Simulation summary

[r2SCAN+SOC] tetragonal ZrSc2YSb2 in I4mm, Nb(Zr) defect, on 1 of 5 sublattice sites: D(E) averaged from about 0.4 eV below to about 0.4 eV above EF = 0.923 states/eV per atom
[rev-vdW-DF2] T2-Ta5B2Si in I4/mcm, neutral B(Si) defect, calculated in a cell of 32 atoms: D(E) averaged from about 0.4 eV below to about 0.4 eV above EF = 0.402 states/eV per atom
[GGA-PBEsol] MAX-phase GaTa2C, Li(Ga) defect, on 1 of 8 sublattice sites: substitution energy = 1.31 eV
[r2SCAN+rVV10] rhombohedral Sn2Ni3 (10-11) in R-3m, film thickness 13.2 Å: D(E) averaged from about 0.2 eV below to about 0.2 eV above EF = 0.657 states/eV per atom
[PET-MAD-S 1.6 (machine-learned potential)] YSc3GeBiTe2 in Pm: vt (polycrystal) = 2.559 km s⁻¹, ΘD (elastic) = 284.4 K
[r²SCAN] cubic potassium astatide (001) in Fm-3m, film thickness 14.4 Å: surface energy = 0.10 J m⁻²
[DD-r2SCANH] tetragonal zirconium(IV) silicate in I41/amd: calculated maximum bandgap in the neighbourhood of the Fermi energy = 7.754 eV, calculated energy of the lowest unoccupied state relative to the highest occupied state = 7.754 eV [expt.: band gap = 6.5 eV (body-centred tetragonal, approximate)]
[GGA-PBEsol] monoclinic NiCoZr2 in P21/m: ΘD (elastic) = 291.0 K
[HSE] Cs2Ga2As2O in C2/m, (110) surface, 7.6 Å film: calculated minimum direct band gap = 2.055 eV
[GGA-PBEsol] Nb3WMo2, (010) film, about 8 Å thick ({100} on the underlying tetragonal axes), with Ta for the outermost Mo: E_vac − EF = 3.88 eV
[HSE] trigonal ZrHf2Ba3O9 in P-3m1: calculated maximum bandgap in the neighbourhood of the Fermi energy = 4.981 eV, calculated energy of the lowest unoccupied state relative to the highest occupied state = 4.981 eV
[GGA-PBEsol] Hf3Pd2In3 in P-62m: formation energy from the elements = -0.50 eV/atom
[MACE-MPA-0 (machine-learned potential)] orthorhombic Ga6Cu6Zr in Immm: bulk modulus K = 108 GPa
[HSE] chalcopyrite zinc tin diphosphide in I-42d, Zr(Zn) defect, on 1 of 10 sublattice sites: substitution energy = 0.85 eV
[HSE] triclinic Zn2Au10Sr in P-1, neutral V(Au) defect (site 3 of 6), 26-atom cell, μi = μi(pure element) (remark: doubtful: it includes the strain energy of another functional's geometry): energy of formation = 0.76 eV
[EAM (force field)] TiTa8 in I4/mmm: polycrystalline shear modulus in the Voigt-Reuss-Hill approximation = 64.43 GPa, Hill Young's modulus EH = 172.6 GPa, elastic modulus C11 = 237.0 GPa, elastic modulus C12 = 150.0 GPa, elastic modulus C13 = 149.7 GPa, elastic modulus C33 = 240.4 GPa